Q: What does r2SCAN meta-GGA give for ScGaO₃ (Cm) (constrained to the InGaO₃ lattice) (remark: without LO-TO splitting)?
A: The maximum zone-center phonon frequency (no LO-TO splitting) is 723 cm⁻¹.

Q: What does MACE-MPA-0 (machine-learned potential) give for ZnSnO3 (Pca21) (remark: without LO-TO splitting)?
A: The maximum zone-center phonon frequency (no LO-TO splitting) is 647 cm⁻¹.

Task: estimate the DFT (PBEsol) result for silicon (C2/m) (uniaxial ε_[100] = +3.6%, ε⊥ = 0) (remark: without LO-TO splitting).
Answer: maximum zone-center phonon frequency (no LO-TO splitting) 516 cm⁻¹
As measured, unstrained Si (diamond, Fd-3m) has a highest zone-centre phonon of 521 cm⁻¹ (Raman scattering).

Task: estimate the r2SCAN meta-GGA result for an atomically thin sheet of ZrSnSe₄ (+6% equibiaxial in-plane strain) (remark: without LO-TO splitting).
Answer: maximum zone-center phonon frequency (no LO-TO splitting) 222 cm⁻¹